At the GLLB-SC level, β-zinc pyrovanadate shows a reciprocal of the direction-averaged inverse hole effective mass of 2.317 m_0.

According to LAK, As1 Cu1 S1 Si1 (space group R3m) has a reciprocal of the direction-averaged inverse hole effective mass of 0.452 m_0 and a median photon energy of the optical transitions of 4.524 eV.